According to rev-vdW-DF2 with HSE06 band edges, substitutional Sb on the In site (Sb(In)) in In₃AlAs₄ (P4̄3m, cubic) (an ordered alloy, with the pure elements as reservoirs) (remark: not checked against measurements) has an E_form (E_F at midgap) of 1.38 eV and a ground-state defect charge for E_F − E_V = E_g/2 of 2 e.

At the B2GP-PLYP-D3(BJ)//ωB97X-D3(BJ) level, gaseous P(NMe2)3 (name: tris(dimethylamino)phosphine) (remark: not checked against measurements) shows an IE_v of 7.50 eV and an adiabatic ionization energy (AIE) of 6.62 eV.